At the HSE06 ΔSCF level, an O atom (bonded to 4 Al at 1.82 to 1.99 Å; 4.8 Å from the defect's centre; 1.6 Å into the amorphous Al2O3 from the interface) at an O vacancy with added 2 F (charge 0; 1.8 Å into the amorphous Al2O3 from the interface) in a stack of a-Al2O3 on a-SiO2 (remark: atoms' shifts narrowly missed their lab check; one small model of the interface; includes a wider rearrangement of the stack) shows a ΔBE (O 1s, same atom, with defect minus without) of 0.45 eV.
At the HSE06 ΔSCF level, an O atom (bonded to 2 Ge at 1.73 to 1.80 Å with an angle of 140°; 3.7 Å from the defect's centre; 1.8 Å into the amorphous GeO2 from the interface) at a Ge dangling bond (backed by three Ge) (charge -1; 0.6 Å into the Ge from the interface) in a stack of GeO2/Ge(001) interface (remark: atoms' shifts narrowly missed their lab check; one small model of the interface) shows a ΔBE (O 1s, same atom, with defect minus without) of -0.50 eV.